β-Ga2O3 (C2/m), N on O's site, charge +1, at a 3-fold site of O, Cs symmetry by RPBE at r2SCAN's lattice => nitrogen–oxygen bond distance in the defect center 1.556 Å